zb-GaN with 12.5% of the cations replaced by Zn and 4.17% of the N sites left vacant for charge compensation, zero pressure, one Ga42Zn6N46 SQS / HSE06 on r²SCAN+rVV10 geometries (remark: this method missed its lab check) / computed energy band gap (counting any defect levels): 1.6 eV
Mg-doped polar orthorhombic ZrO2 (Pca2₁) with Mg on 3.12% of cation sites and charge-compensating vacancies on 1.56% of O sites, εxx = εyy = +3% referred to the polar phase's (001) plane, this phase's own lowest-energy orientation, one SQS realization, Zr31MgO63 / HSE06 on r²SCAN+rVV10 geometries (remark: not checked against measurements) / computed energy band gap (counting any defect levels): 5.2 eV
HfO2:Y,Ta (3.12 and 3.12 cat%, respectively) in the monoclinic P21/c phase, zero pressure, one Hf30YTaO64 SQS / hybrid DFT (HSE06) (remark: not checked against measurements) / computed energy band gap (counting any defect levels): 5.2 eV
rutile TiO2, epitaxial (111) film at -3% misfit strain, monoclinic Cm / HSE06 on r²SCAN+rVV10 geometries (remark: not checked against measurements) / computed energy band gap: 3.5 eV
wurtzite BeO doped with 16.7% Zn on the cation sites, zero pressure, one Be40Zn8O48 SQS / r²SCAN+rVV10 (remark: the same calculation in HSE06 missed its lab check) / computed energy band gap (counting any defect levels): 5.4 eV
t-phase HfO2 (space group P42/nmc) with 6.25 cation% Si, εxx = εyy = 0% referred to the polar phase's (111) plane, this phase's own lowest-energy orientation, one SQS realization, Hf30Si2O64 / HSE06 on r²SCAN+rVV10 geometries (remark: not checked against measurements; the tetragonal cell is distorted, and is tetragonal only on average) / computed energy band gap (counting any defect levels): 6.3 eV
orthorhombic Pca2₁ HfO2 with Zr on 25% of cation sites, the dopants ordered in consecutive neighbouring cation planes perpendicular to the polar phase's a axis, variable-cell relaxation to zero stress, Hf24Zr8O64 supercell / hybrid DFT (HSE06) / computed energy band gap (counting any defect levels): 5.9 eV
Hf0.5Zr0.5O2:Ca (9.38 cat%) in the monoclinic P21/c phase with compensating V_O on 4.69% of sites, zero pressure, one Zr15Hf14Ca3O61 SQS / HSE06 on r²SCAN+rVV10 geometries (remark: not checked against measurements) / computed energy band gap (counting any defect levels): 5.2 eV
non-polar orthorhombic (Pbcn) HfO2 with uncompensated vacancies on 3.12% of the O sites, sharing the in-plane lattice of the polar phase's (001) film at 0% biaxial strain, in the orientation where its own energy is lowest, Hf32O62 computational cell / DFT (r2SCAN) (remark: not checked against measurements) / computed energy band gap (counting any defect levels): 1.4 eV
anatase TiO2 with 1 La for Ti and 1 interstitial H in 16 formula units, lowest arrangement found, stress-free, space group Pm / r²SCAN+rVV10 (remark: not checked against measurements) / computed energy band gap: 2.4 eV
Al0.75Sc0.25N (wurtzite), Ge content 18.8% of cation sites, compensating cation vacancies 6.25% of cation sites, zero stress, one Al24Sc12Ge9N48 SQS supercell, coherent switching path through the planar layered-hexagonal structure / HSE06 on r²SCAN+rVV10 geometries / computed energy band gap (at the transition state): 3.2 eV
wurtzite Al0.67Sc0.33N doped with 8.33% La on the cation sites, (0001) film, in-plane biaxial strain -2%, a single quasi-random Al28Sc16La4N48 configuration / HSE06 on r²SCAN+rVV10 geometries (remark: this method missed its lab check) / computed energy band gap (counting any defect levels): 3.9 eV
t-HfO2:Ca (P42/nmc) with 6.25% Ca on the cation sublattice and 3.12% charge-compensating V_O on the O sublattice, εxx = εyy = -2% referred to the polar phase's (001) plane, this phase's own lowest-energy orientation, one SQS realization, Hf30Ca2O62 / r²SCAN+rVV10 (remark: not checked against measurements; the tetragonal cell is distorted, and is tetragonal only on average) / computed energy band gap (counting any defect levels): 4.6 eV
noncentrosymmetric orthorhombic Pca2₁ polymorph of ZrO2, film orientation (101), biaxial strain ε = -3% / HSE06 on r²SCAN+rVV10 geometries (remark: not checked against measurements) / computed energy band gap: 5.5 eV
polar orthorhombic (Pca21) Hf0.5Zr0.5O2 with Ca on 3.12% of the cation sites, compensating vacancies on 1.56% of the O sites and uncompensated vacancies on 3.12% of the O sites, stress-free, one quasi-random Zr16Hf15CaO61 cell / DFT (r2SCAN) (remark: not checked against measurements) / computed energy band gap (counting any defect levels): 1.2 eV
wz-GaN:Ca,Si with 8.33% Ca and 8.33% Si as percentages of all cation sites, (0001) film, in-plane biaxial strain -2%, a single quasi-random Ga40Ca4Si4N48 configuration / HSE06 on r²SCAN+rVV10 geometries (remark: this method missed its lab check) / computed energy band gap (counting any defect levels): 3.0 eV
tetragonal (P42/nmc) ZrO2 with Ti on 6.25% of the cation sites, clamped to the polar phase's (111) plane at -1% biaxial strain, in its own lowest orientation, one quasi-random Zr30Ti2O64 cell / HSE06 on r²SCAN+rVV10 geometries (remark: not checked against measurements) / computed energy band gap (counting any defect levels): 5.1 eV
wz-Al0.67Sc0.33N:Mg,Ti with 8.33% Mg and 8.33% Ti as percentages of all cation sites, zero pressure, one Al24Sc16Ti4Mg4N48 SQS / hybrid DFT (HSE06) (remark: this method missed its lab check) / computed energy band gap (counting any defect levels): 3.2 eV
rutile-type TiO2 with 2 substitutional Y on the Ti sublattice and 1 vacancy on the O sublattice per 8-formula-unit cell, lowest-energy configuration found, (110) film under -2% biaxial strain, space group P1 / HSE06 on r²SCAN+rVV10 geometries (remark: not checked against measurements; for one orientation of the dopants) / computed energy band gap: 4.3 eV
antipolar orthorhombic (Pbca) HfO2 doped with 12.5 cat.% In, charge-compensated by oxygen vacancies on 3.12% of the O sites, zero pressure, one Hf28In4O62 SQS / HSE06 on r²SCAN+rVV10 geometries (remark: not checked against measurements) / computed energy band gap (counting any defect levels): 5.1 eV
bulk Hf0.5Zr0.5O2 in the Pca2_1 phase, ordered alloy, at -2% biaxial strain in its (001) plane / r²SCAN+rVV10 (remark: not checked against measurements) / computed energy band gap: 4.6 eV
Pbca-HfO2 (antipolar orthorhombic polymorph), εxx = εyy = +2% referred to the polar phase's (011) plane, this phase's own lowest-energy orientation / DFT (LDA) (remark: not checked against measurements) / computed energy band gap: 4.2 eV
wurtzite GaN with Sb on 8.33% of the cation sites, stress-free, one quasi-random Ga44Sb4N48 cell / HSE06 on r²SCAN+rVV10 geometries (remark: this method missed its lab check) / computed energy band gap (counting any defect levels): 1.5 eV
monoclinic (P21/c) Hf0.5Zr0.5O2 with Si on 3.12% of the cation sites, stress-free, one quasi-random Zr16Hf15SiO64 cell / r²SCAN+rVV10 (remark: not checked against measurements) / computed energy band gap (counting any defect levels): 4.2 eV